Within r²SCAN, Fe$_{9}$Zr$_{2}$Hf (space group R$\bar{3}$m) is found to have a product of resistivity and electron mean free path along the least favourable axis of 27.0 ×10⁻¹⁶ Ω m² and a transport spin polarisation of 8 %.
Within r²SCAN, Be$_{17}$Os$_{3}$ (space group Im$\bar{3}$) is found to have a 5d orbital population per Os atom (occupied states) of 6.9 and an Os 5d-band center vs. E$_{F}$ (occupied states) of -2.96 eV.
Within r²SCAN, IrRhZr$_{2}$ (space group Cmcm) is found to have a Zr-4d N(E$_{F}$) per eV per Zr atom of 0.32, a Rh-4d N(E$_{F}$) per eV per Rh atom of 0.23 and an Ir-5d N(E$_{F}$) per eV per Ir atom of 0.20.
Within r²SCAN+rVV10, Rb3Al2As3 (space group P21/m) is found to have a formation enthalpy of -0.7 eV per atom.
Within r²SCAN, In$_{3}$Co$_{2}$La$_{3}$ (space group P$\bar{6}$2m) is found to have a lanthanum electric field gradient (V$_{zz}$) of 2.09 ×10²¹ V/m², a La quadrupolar asymmetry parameter η$_{Q}$ of 0.58, a magnitude of the La quadrupole coupling constant of 10.4 MHz, a position of the highest-frequency peak in the lanthanum NQR spectrum of 2.15 MHz, a cobalt electric field gradient (V$_{zz}$) of -2.07 ×10²¹ V/m² and a Co quadrupolar asymmetry parameter η$_{Q}$ of 0.66.
Within r²SCAN, AgRuSr$_{2}$N (space group P4/mmm) is found to have a product of resistivity and electron mean free path along the least favourable axis of 53.3 ×10⁻¹⁶ Ω m².
Within r²SCAN, In$_{2}$AuPt$_{2}$ (space group P4/mbm) is found to have a perceptual lightness L* of 83, an a* coordinate in CIELAB color space of -3, a colour coordinate b* of 6 and a C* value in CIELAB color space of 7.
Within r²SCAN+rVV10, CdGaF5·7H2O (space group P-1) is found to have a density of states effective mass for electrons of 0.52 m_e, a 300 K effective density of conduction-band states N$_{C}$ of 9.3e+18 per cm³, an energy separation to the next conduction band of 1.68 eV, a hole effective mass of 23 m_e, a hole DOS mass m$_{dh}$ of 16 m_e and a N$_{v}$ at 300 K of 1.6e+21 per cm³.